Calculated properties

We ran PBEsol ΔSCF on r2SCAN+rVV10 geometries on a surface Co atom (bonded to 9 Co, and to C of the adsorbate; 0.1 Å above the adsorbate-free surface's top heavy atom; one of 3 alike) beside reacted ZnMe2 (split into CH3Zn (on Co) and CH3 (on Co)) on pristine Co(0001) (coverage 1.19 per nm²) (remark: its lab check passed, but had no case like this; other products may be lower; about the mean of a spin-split line) and found that its core-level Co 2p3/2 binding-energy shift (relative to the substrate's own line) is -0.14 eV.